DFT results

NbMoSe2Te2, ultrathin sheet, in-plane εxx = εyy = -3%; WC; density of states within about 0.2 eV of the Fermi level 0.384 states/eV per atom
GePbCSn in #156; GGA-PBEsol; formation energy 0.75 eV/atom
LaLuNb2O8 in #5; DFT-LDA; volume 12.2 Å³/atom
La2MgGe3Si3 in #38; GGA-PBEsol; volume 21.3 Å³/atom
ScAuGe in #186; r²SCAN; formation energy -0.80 eV/atom
ZnAl in Fd-3m; GGA-PBEsol (remark: doubtful); mean distance to the nearest neighbour 2.745 Å
Li2Mg3F8 in #166; rev-vdW-DF2; formation energy -3.45 eV/atom
NaZnP in #129; GGA-PBEsol; volume 18.3 Å³/atom
TiCo in #221; GGA-PBE (remark: not the ground state); volume 13.3 Å³/atom
Ga3Al2PAs4 in #160, +2% uniaxial strain parallel to [0001]; HSE; calculated smallest direct gap 1.583 eV
SrRuO3 in I4/mcm, +2.4% uniaxial strain along [100]; GGA-PBEsol; magnetic moment 0.31 μB/atom [expt.: unstrained SrRuO3 (orthorhombic perovskite, Pnma): saturation moment per atom = 0.28 μB]
CuZn2I6, ultrathin sheet, at the lattice parameters of CuNi2I6; GGA-PBE; work function 5.58 eV